First-principles data

r2SCAN with independent particles and HSE06's gap, where absorption reaches 1 per μm predicts that hexagonal RbPbIO6 (space group P6322) (remark: by direct transitions alone, 0.86 eV above the indirect gap) has an absorption onset (α = 1 μm⁻¹) of 4.02 eV.

r2SCAN meta-GGA predicts that Sc4Co3Al16 (space group P4/mmm) has a largest site-resolved magnetic moment of 0.91 μ_B, a magnetization of 0.04 T, an absolute spin polarisation at the Fermi level of 1 % and an E(lowest non-FM order) − E(FM) of 8 meV per magnetic atom.

anisotropic Eliashberg theory in r2SCAN gives ZrGe2 (space group Cmcm) a superconducting transition temperature from anisotropic Eliashberg theory in r2SCAN, including any correction for spin-orbit coupling of 0.0 K.

r2SCAN meta-GGA predicts that tetragonal Ba3CoO5 (space group I4/mcm) has a heat of formation of -2.4 eV atom⁻¹.

HSE06 hybrid DFT gives cubic ordered In0.25Al0.75As (space group P-43m) a calculated direct band gap of 2.18 eV.

r2SCAN+U predicts that YMnFeO5 (space group Pbam) (remark: without scattering by spins) has a r2SCAN+U phonon thermal conductivity in the a direction at 300 K from Boltzmann transport theory of 7.10 W m⁻¹ K⁻¹, a lattice thermal conductivity along the b axis at 300 K (BTE, r2SCAN+U) of 10.24 W m⁻¹ K⁻¹, a phonon thermal conductivity in the c direction at 300 K from the BTE with r2SCAN+U force constants of 12.42 W m⁻¹ K⁻¹, a phonon thermal conductivity κ_ph in the direction where it is highest, from the Boltzmann equation with r2SCAN+U at 300 K of 12.42 W m⁻¹ K⁻¹ and an average lattice thermal conductivity of the isotopically pure crystal at 300 K (BTE, r2SCAN+U) of 9.96 W m⁻¹ K⁻¹.

HSE06 hybrid DFT gives orthorhombic MgAlCrO4 (space group Imma) (remark: without scattering by spins) a lattice thermal conductivity along the a axis at 300 K from the Boltzmann transport equation with HSE06 of 38.43 W m⁻¹ K⁻¹, a κ_ph,b (300 K, HSE06 BTE) of 44.69 W m⁻¹ K⁻¹, a HSE06 lattice thermal conductivity κ_lat in the c direction at 300 K from the phonon Boltzmann equation of 43.17 W m⁻¹ K⁻¹, an average lattice thermal conductivity without isotope scattering at 300 K from the Boltzmann transport equation using HSE06 of 42.73 W m⁻¹ K⁻¹ and a κ_L along the highest-κ_L direction (BTE, HSE06, 300 K) of 44.69 W m⁻¹ K⁻¹.

r2SCAN+DMFT at 600 K with a fixed double counting, paramagnetic, from the conductivity under 0.5 eV predicts that cubic Zr9Co7In14 (space group Fm-3m) has a DMFT plasma frequency from the optical conductivity below 0.5 eV of 3.27 eV.

r2SCAN meta-GGA gives the cubic Ca3Ni4Si4 (100) surface (space group I-43m) (non-spin-polarized) a surface energy per unit area of 1.4 J/m².

r2SCAN+DMFT at 600 K with a fixed double counting, paramagnetic, with an assumed rate for phonons gives hexagonal HfMn6GaSn5 (space group P-6m2) a DMFT-calculated specific electrical resistance at 600 K of 224 μΩ cm and a DMFT Seebeck coefficient at 600 K of -2.3 μV/K.

r2SCANh gives MgHgSi2P4 (space group I-4) a calculated direct band gap of 2.29 eV, a calculated band-gap energy (incl. SOC) of 2.26 eV, a density ρ of 4.03 g/cm3 and a decomposition energy (negative if stable) of -5 meV atom⁻¹.

r2SCAN meta-GGA gives cubic ordered Mg0.25Hg0.75Se (space group P-43m) a density ρ of 6.82 g/cm3, a decomposition energy (negative if stable) of 18 meV atom⁻¹ and a cohesive energy per atom of 2.20 eV atom⁻¹.

HSE06 hybrid DFT predicts that monoclinic Cs2Sb4O11 (space group C2/m) has a net magnetization of 0.0 μB per atom.

r2SCAN meta-GGA predicts that the (201) surface of Mg2Pd5Al (space group Pbam) has a work function Φ of 4.4 eV.

r2SCAN meta-GGA predicts that tetragonal Ti7Al6 (space group I4/mmm) has a largest site-resolved magnetic moment of 0.69 μ_B, a magnetization of 0.00 T, an absolute spin polarisation at the Fermi level of 0.00 % and an E(lowest non-FM order) − E(FM) of -34 meV per magnetic atom.

r2SCAN meta-GGA predicts that orthorhombic MgNi2O3 (space group Immm) has an incompressibility of 199 GPa.

DD-r2SCANH gives tetragonal dysprosium niobate (space group I41/amd) (remark: 4f levels left out) a bandgap difference (lowest direct − fundamental, DD-r2SCANH) of 0.00 eV.

Boltzmann equation in r2SCAN+U predicts that manganese(II) orthosilicate olivine has a relative contribution of phonon coherences to the lattice thermal conductivity at 300 K (BTE, r2SCAN+U) of 12.29 % and an average frequency-normalised phonon broadening at 300 K at the r2SCAN+U level of 3.0 %.

r2SCAN meta-GGA predicts that the defect chalcopyrite cadmium thiogallate (110) surface (space group I-4) has a surface energy per unit area of 0.5 J/m².

r2SCAN meta-GGA gives the orthorhombic Zr4BN (110) surface (space group Imma) a surface energy per unit area of 1.7 J/m².

AMSET without the carriers' screening of phonons (r2SCAN's bands fitted to HSE06's, with spin-orbit coupling) gives CuAu-I ordered InGaAs2 (space group P-4m2) a relative contribution of polar optical phonons to hole scattering in the pure crystal at 300 K of 90 %, a thermoelectric power factor (PF) anisotropy ratio, best/worst axis, with hole doping optimized for the best axis (AMSET, T = 300 K) of 1.0, a maximum p-type power factor along the best axis at 300 K from AMSET of 17.0 μW/(cm K²), a hole conductivity σ_p from AMSET (10¹⁹ holes/cm³, 300 K) of 203 S/cm and a hole drift mobility μ computed using AMSET at a carrier density of 10¹⁹ cm⁻³ and 300 K of 127 cm² V⁻¹ s⁻¹.

r2SCAN's bands fitted to HSE06's (with spin-orbit coupling) predicts that tetragonal PbLa2Te4 (space group I-42d) has a HSE06+SOC band gap of the bands used of 1.29 eV.

Boltzmann equation in r2SCAN+U predicts that MnTiO3 (space group R3c) has a relative contribution of phonon coherences to the lattice thermal conductivity at 300 K (BTE, r2SCAN+U) of 7.39 % and a mean fractional linewidth ⟨Γ/ω⟩ at T = 300 K from the r2SCAN+U phonon Boltzmann equation of 2.31 %.

r2SCAN with the gap of HSE06, with independent particles gives monoclinic Tl2PbZrS4 (space group C2/c) an optical constant k of the film at 532 nm of 0.00 and a n (film, λ = 532 nm) of 3.52.

r2SCAN+rVV10 gives Sn4SbSe7 (space group Cm) an incompressibility of 34 GPa.

r2SCAN meta-GGA predicts that the (10-14) surface of CaGaGe (space group P63/mmc) has a surface energy per unit area of 0.7 J/m².

HSE06 hybrid DFT predicts that alpha-MnB2O4 (temperature: 300) has a relative contribution of four-phonon processes to the scattering of heat-carrying modes at 300 K, from the Boltzmann transport equation with HSE06 of 13.0 % and a κ-weighted median phonon MFP (HSE06, BTE, 300 K) of 4.0 nm.

r2SCAN+rVV10 predicts that hexagonal NaMo3Se3 (space group P63/m) (remark: without scattering by electrons) has a κ_L along a at 300 K (BTE, r2SCAN) of 0.72 W m⁻¹ K⁻¹, a r2SCAN lattice thermal conductivity κ_L in the b direction at 300 K from the phonon Boltzmann equation of 0.72 W m⁻¹ K⁻¹, a lattice thermal conductivity along [001] at 300 K obtained by solving the BTE with r2SCAN force constants of 9.00 W m⁻¹ K⁻¹, a mean κ_lat at 300 K with no phonon–isotope scattering (r2SCAN phonon BTE) of 3.70 W m⁻¹ K⁻¹ and a largest eigenvalue of κ_lat (r2SCAN, phonon BTE, T = 300 K) of 9.00 W m⁻¹ K⁻¹.

r2SCAN meta-GGA predicts that the rhombohedral Ta3MnFe8 (01-18) surface (space group R3m) has a surface energy per unit area of 2.8 J/m².

r2SCAN, from the optical spectrum predicts that trigonal divanadium carbide (space group P-31m) has a plasma frequency of the conduction electrons of 2.91 eV.

HSE06 hybrid DFT predicts that Ba3InN (space group Amm2) has a calculated E_gap of 0.0 eV.

r2SCAN meta-GGA predicts that orthorhombic Nd5AsSe4 (space group Immm) (spin-orbit: if heavy) has an Allen–Dynes logarithmic average frequency of 10.8 meV, a r2SCAN London penetration depth λ_L in the clean limit, including any SOC correction of 45 nm, a ξ_0 (clean limit, r2SCAN + any SOC correction) of 487 nm, a r2SCAN Fermi-surface spread of the superconducting gap Δ_k, including any spin-orbit correction of 67 % and a r2SCAN λ⟨ω²⟩ with spin-orbit correction where applied of 92 meV².